Hole-type charge carriers in K₂TiF₆ in P6₃mc was studied in HSE06 + SOC (remark: The holes are so heavy that they may hop rather than move in bands, which the calculation assumes), where its Seebeck coefficient at 900 K and a carrier concentration of 1e+18 cm⁻³ equals 930 uV/K, its Seebeck coefficient at 900 K and a carrier concentration of 1e+19 cm⁻³ equals 732 uV/K, its Seebeck coefficient at 900 K and a carrier concentration of 1e+20 cm⁻³ equals 534 uV/K and its Seebeck coefficient at 900 K and a carrier concentration of 1e+21 cm⁻³ equals 335 uV/K.